compound, symmetry, case, experiment, functional, remark, result
BaGe6Ir4, "I-42m, no. 121", "V_Ir^0, 33 atoms per supercell, pure elements as reference", -, MS1, doubtful: it includes the strain energy of another functional's geometry, E_form 2.18 eV
CuIr4La2Si3, "P-4m2, no. 115", "O_i^0, 30-atom supercell", -, HSE06 hybrid DFT, -, electronic DOS in a window of about ±0.4 eV centered on the Fermi energy 0.353 states/eV per atom
(10-10)-oriented BiPd2 surface, "P-62m, no. 189", 13.3 Å thick film, "bulk BiPd2 (phase not stated): band gap 0 eV (a metal, no gap)", r2SCAN+SOC, -, computed bandgap 0.00 eV
(10-10)-oriented Al3RhRu2 surface, "P-3m1, no. 164", 18.2 Å thick film, -, DFT-LDA, -, electronic DOS in a window of about ±0.2 eV centered on the Fermi energy 0.634 states/eV per atom